Simulation summary

DFT-r2SCAN run on wurtzite GaN, B_Ga–Be_i pair, charge +2, Cs symmetry, local vibrational mode: the 4th highest of 13, shared by the defect's Be and B finished: isotopic shift Δν in the harmonic approximation (¹⁰B relative to ¹¹B at the B atom of the defect) = 9.9 cm^-1, harmonic wavenumber shift Δν for ¹⁵N-for-¹⁴N substitution at one nitrogen atom 1.46 Å from the defect's boron = -7.6 cm^-1